Calculated properties

1. Hg2BF4 in P-3m1: r2SCAN volume 20.3 A^3/atom
2. TlCuZrSe3 in Cmcm, no. 63: PBE volume 24.6 A^3/atom
3. CoVO3 in Pnma: r2SCAN volume 10.2 A^3/atom
4. Na7Gd3O6(O2)2 in P-3m1, no. 164: r2SCAN volume 13.4 A^3/atom
5. V6IrSb in Pm-3, no. 200: r2SCAN volume 14.2 A^3/atom
6. CuZn2GaSe4 in I-4, no. 82: r2SCAN volume 22.3 A^3/atom
7. Ca2AuBi in P2_1/m, no. 11: r2SCAN volume 28.5 A^3/atom
8. Cr3Re in Pm-3n, no. 223: PBE volume 12.7 A^3/atom
9. Cs2Ag2CrS4 in Ibam, no. 72: r²SCAN+rVV10 volume 25.8 A^3/atom
10. La2CuTiO6 in P2_1/m, no. 11: r2SCAN volume 12.4 A^3/atom
11. CeTi2Te6 in R-3, no. 148: r2SCAN volume 32.3 A^3/atom
12. LiBePO4 in I212121: r2SCAN volume 8.8 A^3/atom